1. Ca33Mn4GeO38 in R3: r²SCAN+U ΔHf -3.08 eV atom⁻¹
2. BaMg2Ga2N4 in P4/m: r²SCANh ΔHf -0.80 eV atom⁻¹
3. Li2CaMgAl2N4 in P21: r2SCAN ΔHf -1.15 eV atom⁻¹
4. Hf3Sn7O20 in P2/m: HSE06 ΔHf -2.26 eV atom⁻¹